a Si vacancy near the interface of SiO2 on Si(110), 6.7 Å into the Si from interface 1, at a site bonded to 4 Si, Fermi level at the VBM of Si, against Si by HSE06 (remark: one site in one model; a nearby site is lower; a lower state of another sort isn't counted; not checked against measurements) => formation energy (charge +2) 4.20 eV, formation energy (charge -2) 5.74 eV
wurtzite AlN with Zn on 8.33% of the cation sites and Si on 8.33% of the cation sites, (0001) film at 0% biaxial strain, one quasi-random Al40Zn4Si4N48 cell by r2SCAN+rVV10 => effective coordination number of N 3.9, mean bond length of N 1.878 Å